[r2SCAN] Sr4Cu3ScO8 [P4/mnc]: magnetic moment = 0.00 μB/atom
[r2SCAN] BaPbTiO4 [P2_1]: magnetic moment = 0.00 μB/atom
[r2SCAN] PtThO [I4_1/amd]: magnetic moment = 0.00 μB/atom
[r2SCAN+rVV10] KTaTe3 [Cmc2_1]: magnetic moment = 0.00 μB/atom
[HSE06] delafossite silver indium oxide: magnetic moment = 0.00 μB/atom
[r2SCAN+rVV10] ZnInSbTe [Pmn2_1]: magnetic moment = 0.00 μB/atom
[r2SCAN] Tl2CrTiCl6 [C2]: magnetic moment = 0.00 μB/atom
[r2SCAN+D3] Mg2SI2 [P3m1]: magnetic moment = 0.00 μB/atom